Simulation summary

Within r2SCAN+D3(BJ)-ATM, Cl substituting for S (site 2 of 10) in CuZn3InS5 [P1] (5% Cl) is found to have a net spin magnetic moment per cell of 1 μB and a largest on-site spin moment of 0.237 μB. The (001) surface plane of Nb-Ru compound Nb3Ru [Cmcm, orthorhombic] (4.5 Å thick film) was studied in DFT (PBEsol), where its near-Fermi-level density of states (DOS, window half-width ≈ 0.2 eV) equals 1.308 states/eV per atom. Within SevenNet-0 (machine-learned potential), the (110) surface plane of Nb-Mn-Fe-Al compound NbMnFeAl [F-43m, cubic] (6.2 Å thick film) is found to have a surface energy per unit area of 2.12 J/m². The (010) surface plane of magnesium rhodium nickel antimonide Mg2RhNiSb2 [Ibam, orthorhombic] (12.4 Å thick film) was studied in DFT (PBEsol), where its near-Fermi-level density of states (DOS, window half-width ≈ 0.2 eV) equals 0.658 states/eV per atom. A neutral N vacancy (site 1 of 3) in Hf6CN5 [P2/m, monoclinic] (24 atoms/cell) was studied in DFT (PBEsol), where its near-Fermi-level density of states (DOS, window half-width ≈ 0.4 eV) equals 0.294 states/eV per atom. Within GAM, a neutral Al vacancy (site 2 of 4) in Sc3HfAl8 [Cm] (36-atom cell, from the pure elements) (remark: doubtful: it includes the strain energy of another functional's geometry) is found to have a formation enthalpy of 3.33 eV. Within DFT (PBEsol), the W-Fe-Ir compound WFeIr6 [P4/mmm, tetragonal] is found to have a near-Fermi-level density of states (DOS, window half-width ≈ 0.4 eV) of 0.719 states/eV per atom and a largest on-site spin moment of 2.924 μB. The (100) surface plane of Ag2SiSe3 [Cmc21, orthorhombic] (12.0 Å thick film) was studied in HISS, where its calculated VBM–CBM gap equals 2.58 eV.